Calculated properties

When LuSbPNF2 (space group Pm) (under biaxial strain of +2.4% in the (010) plane, other dimensions fixed) is calculated with PBE, the average distance from each atom to its closest neighbor is 2.169 Å, the shortest Lu–neighbor distance in the first coordination shell is 2.021 Å and the maximum first-shell bond length around lutetium is 2.273 Å. When a 2D form of WReO6 (using the WMoO6 cell parameters) is calculated with PBEsol, the average distance from each atom to its closest neighbor is 1.812 Å, the thickness excluding van der Waals radii is 6.300 Å and the mean Re-site bond distance (CN = 5) is 1.870 Å. When WHfO4 (space group Cmmm) (using the WTiO4 cell parameters) is calculated with PBE, the average distance from each atom to its closest neighbor is 1.978 Å and the mean Hf-site bond distance (CN = 6) is 2.020 Å. We ran PBEsol on titania (TiO2) (space group P3_121) (under biaxial strain of +2% in the (0001) plane, other dimensions fixed) and found that its average distance from each atom to its closest neighbor is 1.825 Å, its shortest O–neighbor distance in the first coordination shell is 1.825 Å and its maximum first-shell bond length around oxygen is 1.825 Å. When NbSn2Se6 (space group C2/m) (using the NbPt2Se6 cell parameters) is calculated with PBE+D3(BJ), the average distance from each atom to its closest neighbor is 2.608 Å and the mean Sn-site bond distance (CN = 6) is 2.678 Å. We ran PBEsol on GaScAl2O6 (space group R3) (under biaxial strain of +2% in the (0001) plane, other dimensions fixed) and found that its average distance from each atom to its closest neighbor is 1.928 Å, its shortest Al–neighbor distance in the first coordination shell is 1.893 Å and its maximum first-shell bond length around aluminum is 2.016 Å. We ran PBE on B1 lanthanum monoantimonide (under biaxial strain of +1.5% in the (001) plane, other dimensions fixed) and found that its average distance from each atom to its closest neighbor is 3.273 Å, its shortest Sb–neighbor distance in the first coordination shell is 3.273 Å and its maximum first-shell bond length around antimony is 3.322 Å. We ran PBE on ordered Si0.5Ge0.5C7 (space group Imm2) (under biaxial strain of +1.5% in the (100) plane, other dimensions fixed) and found that its average distance from each atom to its closest neighbor is 1.615 Å, its shortest Si–neighbor distance in the first coordination shell is 1.768 Å and its maximum first-shell bond length around silicon is 1.824 Å. We ran PBE on magnesia (MgO) (space group P6_3mc) (using the ZnO cell parameters) and found that its average distance from each atom to its closest neighbor is 1.997 Å and its mean Mg-site bond distance (CN = 4) is 2.000 Å. We ran PBE on Ruddlesden-Popper Sr2TiO4 (space group I4/mmm) (+2% biaxial strain in the (110) plane, other dimensions held) and found that its average distance from each atom to its closest neighbor is 2.162 Å, its shortest Ti–neighbor distance in the first coordination shell is 1.982 Å and its maximum first-shell bond length around titanium is 2.021 Å. We ran PBE on NbV (space group Cmmm) (under biaxial strain of +2.4% in the (010) plane, other dimensions fixed) and found that its average distance from each atom to its closest neighbor is 2.736 Å, its shortest Nb–neighbor distance in the first coordination shell is 2.736 Å and its maximum first-shell bond length around niobium is 3.286 Å. When PtPd3Ge4 (space group Pm) (-3% biaxial strain in the (001) plane, other dimensions held) is calculated with PBEsol, the average distance from each atom to its closest neighbor is 2.450 Å, the shortest Pt–neighbor distance in the first coordination shell is 2.452 Å and the maximum first-shell bond length around platinum is 2.909 Å.